We ran vdW-DF-cx on LaIrRhSb2 [P4/nmm] (remark: doubtful: it includes the strain energy of another functional's geometry) and found that its formation energy is -0.65 eV/atom. When trigonal Ba2SH2 [P-3m1, no. 164] is calculated with GLLB-SC, the electron effective mass is 0.72 m_e. When monoclinic Ca2Ag3In2(100) [C2/m, no. 12] (10.2 Å thick film) is calculated with PBEsol (remark: doubtful: this method may have relaxed the cell to another structure than the given one), the surface energy is 0.74 J/m2. When a Ga-on-In substitution (site 1 of 5) in monoclinic In5Al2Sb7 [Cm, no. 8] (substitution level 1/15) is calculated with PBEsol, the substitution energy is -0.08 eV. We ran PBEsol on a La-on-Ca substitution (site 2 of 3) in tetragonal SrCa6Mg2 [P4/mmm, no. 123] (substitution level 1/24) and found that its density of states within about 0.4 eV of the Fermi level is 1.181 states/eV per atom. We ran PBEsol on orthorhombic MgSi2O5 [Cmcm, no. 63] and found that its volume is 9.5 Å³/atom. We ran PET-MAD-S 1.6 (machine-learned potential) on tetragonal Nb2TiMoC4(100) [I-4m2, no. 119] (4.4 Å thick film) and found that its surface energy is 1.59 J/m2. We ran HISS on tetragonal CrSi [P4/nmm, no. 129] and found that its density of states within about 0.2 eV of the Fermi level is 0.172 states/eV per atom and its mean Fermi velocity is 3.971 10⁵ m/s. We ran r2SCAN on cubic BaF2(110) [Fm-3m, no. 225] (10.9 Å thick film) and found that its electron affinity is 0.33 eV. We ran LDA on a neutral Sc vacancy (site 4 of 5) in rhombohedral YSc5InN7 [R3m, no. 160] (supercell size: 42 atoms) (remark: doubtful: the moment doesn't fit the electron count, so bands are partly filled on this k-mesh) and found that its net spin moment of the cell is 0.875 μB and its largest spin moment on one atom is 0.084 μB. When the (110) surface of TaRu5Si4 [P4/mmm] (8.2 Å film) is calculated with HISS, the work function is 4.89 eV. We ran r2SCAN on tetragonal RhCu4Al5(110) [P4/m, no. 83] (18.6 Å thick film) and found that its surface energy is 1.67 J/m2. We ran r2SCAN+SOC on the (10-10) surface of PdAuSb2 [P-3m1] (14.7 Å film) and found that its surface energy is 0.55 J/m2. We ran r2SCAN on LaZn3N3 [P63/mmc] and found that its lattice constant a is 3.497 Å and its lattice constant c is 17.64 Å. We ran r2SCAN+D3(BJ) on a free-standing 2D crystal of monoclinic AuPS2 [Pm, no. 6] (layer number N = 1) and found that its cleavage energy is 0.37 J/m2. We ran PBEsol on an Ir-on-Co substitution (next to 9 Co and 3 Ni) in rhombohedral Co4Pd2Ni [R3m, no. 160] (dopant: Ir, 25%) and found that its density of states within about 0.4 eV of the Fermi level is 1.253 states/eV per atom, its spin polarisation near the Fermi level is -42.47 %, its net spin moment of the cell is 6.781 μB and its largest spin moment on one atom is 1.904 μB. We ran r2SCAN on ScNiCuSn [F-43m] (remark: doubtful) and found that its refractive index at 589 nm is 2.929. When a Hg-on-Cd substitution in B1 CdSe (substitution level 1/16) is calculated with r2SCAN (remark: doubtful), the substitution energy is 1.09 eV. We ran rVV10 on trigonal Pb2GeBr6 [P-31m, no. 162] and found that its bulk modulus is 19 GPa. When a Zn-on-Hg substitution (site 1 of 2) in tetragonal CuHg2BS4 [I-4, no. 82] (substitution level 1/8) is calculated with PBEsol, the substitution energy is -1.24 eV. We ran AM05 on neutral interstitial Te in rhombohedral Sr4Te3 [R-3m, no. 166] (Sr-rich environment, 28 atoms per supercell) (remark: doubtful: it includes the strain energy of another functional's geometry) and found that its formation energy is -0.18 eV. When a Ca-on-Bi substitution (site 2 of 2) in rhombohedral Bi3Se4 [R-3m, no. 166] (substitution level 1/12) is calculated with r2SCAN+D3(BJ), the substitution energy is -4.05 eV. When a Gd-on-Y substitution in rhombohedral YPt3Ga3 [R-3, no. 148] (substitution level 1/4) is calculated with PBEsol, the density of states within about 0.4 eV of the Fermi level is 0.264 states/eV per atom, the spin polarisation near the Fermi level is -0.92 %, the net spin moment of the cell is 7.046 μB and the largest spin moment on one atom is 6.963 μB. When Sn substituting for As (12-fold site) in Ca2Mg5As3N2 [I4/mmm] (1 in 12) is calculated with WC (remark: doubtful: it includes the strain energy of another functional's geometry), the substitution energy is 1.39 eV. We ran EAM (force field) on tetragonal Pd2NiAu [P4/mmm, no. 123] and found that its elastic constant C44 is 64.76 GPa, its Poisson's ratio (Hill average) is 0.386, its longitudinal speed of sound in a polycrystal is 4.071 km/s, its transverse speed of sound in a polycrystal is 1.751 km/s and its elastic Debye temperature is 241.3 K. We ran SG4 on monoclinic NbW4S8Se2 [Cm, no. 8] and found that its density of states within about 0.4 eV of the Fermi level is 0.254 states/eV per atom. When cubic KNaMnH6 [F-43m, no. 216] is calculated with r2SCAN (remark: doubtful), the hole mass (harmonic mean over directions) is 1.928 m_e. We ran optB86b-vdW on a (110) film of TiNiGe (about 8 Å thick (on the ordered crystal's own axes), with Sn for the outermost Ge) and found that its work function is 4.70 eV. When a neutral Hf vacancy in HfTaVC2 [R3m] (35-atom cell) is calculated with optB86b-vdW, the density of states within about 0.4 eV of the Fermi level is 0.495 states/eV per atom. When orthorhombic Sb3AsS6 [Pmc21, no. 26] is calculated with HSE06+D3(BJ), the calculated band gap is 1.45 eV. We ran r2SCAN on a Cd-on-Al substitution (site 2 of 4) in triclinic GaAl4BP6 [P1, no. 1] (substitution level 1/8) and found that its substitution energy is 2.07 eV. We ran rVV10 on a sheet of Zr2TiSnTe8 [P2/m] (1 layer) and found that its formation energy is -0.45 eV/atom.